DFT results

PBEsol gives the (101) surface of stishovite (silicon(IV) oxide) (thickness t = 9.0 Å) a surface energy of 2.2 J/m². When SiO2 (phase not stated) is measured, the mean surface energy is 0.287 J/m² (surface free energy in vacuo).
LDA gives the (0001) surface of alpha-Ga2O3 (space group R-3c) (11.2 Å film) (remark: doubtful: it includes the strain energy of another functional's geometry) a surface energy of 1.6 J/m².
PBE+D3 gives Ga2NAs(11-20) (space group R3m, No. 160) (thickness t = 5.5 Å) a surface energy of 0.6 J/m².
PET-OMat-S (machine-learned potential) gives ZnAgMg2(110) (space group Fm-3m, No. 225) (thickness t = 7.0 Å) a surface energy of 0.7 J/m².
PET-OMAD-S (machine-learned potential) predicts that the (010) surface of TiTaSi4 (space group P21/m) (5.3 Å film) has a surface energy of 1.8 J/m².
PBE predicts that ZrFe2Si2(100) (space group I4/mmm, No. 139) (thickness t = 7.6 Å) (remark: doubtful: it includes the strain energy of another functional's geometry) has a surface energy of 2.6 J/m².
PBEsol predicts that AlGa2As2Sb(11-20) (space group P3m1, No. 156) (thickness t = 10.3 Å) has a surface energy of 0.6 J/m².
RPBE predicts that D019 CdMg3(0001) (thickness t = 7.7 Å) has a surface energy of 0.6 J/m².
PET-OMAD-S (machine-learned potential) predicts that NbTaP2(11-20) (space group P-6m2, No. 187) (thickness t = 4.9 Å) has a surface energy of 2.4 J/m².
PBE gives thortveitite-type scandium pyrosilicate(110) (thickness t = 5.1 Å) (remark: doubtful: it includes the strain energy of another functional's geometry) a surface energy of 0.9 J/m².
r2SCAN gives KO3Cl(100) (space group Pnma, No. 62) (thickness t = 6.9 Å) (remark: doubtful: it includes the strain energy of another functional's geometry) a surface energy of 0.1 J/m².
PBE predicts that the (110) surface of zinc-blende GaP (space group F-43m) (3.9 Å film) has a surface energy of 0.6 J/m². When it is measured, the surface energy is 1.9 J/m² (zinc-blende, (110) face).
PET-OMAD-S (machine-learned potential) gives WTaC(11-20) (space group P3m1, No. 156) (thickness t = 7.7 Å) a surface energy of 3.6 J/m².
PBE gives the (11-20) surface of akimotoite (MgSiO3) (space group R-3) (9.6 Å film) a surface energy of 1.3 J/m².
PBE predicts that NbZr3C4(11-20) (space group R-3m, No. 166) (thickness t = 6.6 Å) has a surface energy of 3.0 J/m².
PW91 gives In6P3Sb2As(010) (space group Cm, No. 8) (thickness t = 6.5 Å) (remark: doubtful: it includes the strain energy of another functional's geometry) a surface energy of 0.5 J/m².
LDA gives MoTiN2(11-20) (space group P-6m2, No. 187) (thickness t = 8.5 Å) (remark: doubtful: it includes the strain energy of another functional's geometry) a surface energy of 3.2 J/m².
PET-OMat-S (machine-learned potential) predicts that WVC(100) (space group Pmn21, No. 31) (thickness t = 7.4 Å) has a surface energy of 3.3 J/m².
r2SCAN+D4 gives the (001) surface of rock-salt AlAs (space group Fm-3m) (10.5 Å film) a surface energy of 0.6 J/m².
PBE predicts that baddeleyite-type titanium(IV) oxide(001) (space group P21/c, No. 14) (thickness t = 4.9 Å) (remark: doubtful: it includes the strain energy of another functional's geometry) has a surface energy of 0.5 J/m². In experiments on TiO2 (rutile, P42/mnm), the mean surface energy is 2.2 J/m² (calorimetry).
PBE gives PtIrSi2(100) (space group Pmn21, No. 31) (thickness t = 3.5 Å) (remark: doubtful: it includes the strain energy of another functional's geometry) a surface energy of 1.5 J/m².
PET-OMat-S (machine-learned potential) gives orthorhombic tungsten monophosphide(100) (thickness t = 14.2 Å) a surface energy of 2.1 J/m².
r2SCAN predicts that ZrTiN2(110) (space group P4/mmm, No. 123) (thickness t = 11.0 Å) has a surface energy of 1.5 J/m².
r2SCAN gives Al2In3P5(100) (space group I-4m2, No. 119) (thickness t = 8.1 Å) (remark: doubtful: it includes the strain energy of another functional's geometry) a surface energy of 0.8 J/m².
LDA (VWN) predicts that InAg3(11-20) (space group P-6m2, No. 187) (thickness t = 9.2 Å) (remark: doubtful: it includes the strain energy of another functional's geometry) has a surface energy of 0.8 J/m².
LDA gives the (10-10) surface of palladium monoselenide (PdSe) (space group P63/mmc, No. 194) (thickness t = 6.6 Å) (remark: doubtful: it includes the strain energy of another functional's geometry) a surface energy of 0.7 J/m².
PBE gives NiPtGe2(010) (space group P21/m, No. 11) (thickness t = 7.2 Å) (remark: doubtful: it includes the strain energy of another functional's geometry) a surface energy of 1.3 J/m².
PET-OMat-S+D3(BJ) (machine-learned potential) predicts that Al2InAs2Sb(010) (space group Imm2, No. 44) (thickness t = 6.4 Å) has a surface energy of 0.8 J/m².
PBEsol predicts that CrMo3N4(10-10) (space group P-3m1, No. 164) (thickness t = 12.2 Å) (remark: doubtful) has a surface energy of 2.3 J/m².
PBEsol predicts that FePd(11-20) (space group R-3m, No. 166) (thickness t = 9.5 Å) (remark: doubtful: it includes the strain energy of another functional's geometry) has a surface energy of 2.1 J/m².
Stillinger-Weber (force field) predicts that HgCdS2(11-20) (space group R3m, No. 160) (thickness t = 8.3 Å) has a surface energy of 0.8 J/m².
PET-OMat-S (machine-learned potential) predicts that the (001) surface of ε-Ti2N (space group P42/mnm) (4.6 Å film) has a surface energy of 2.6 J/m².